orthorhombic Co2Cr2VNb3 in Cmcm
functional: r2SCAN+rVV10
calculated band gap: 0.00 eV

tetragonal TiMgO3 in P4mm
functional: GW (G₀W₀@PBE)
calculated band gap: 4.57 eV
expt.: TiMgO3 (R-3): band gap 3.7 eV (298 K)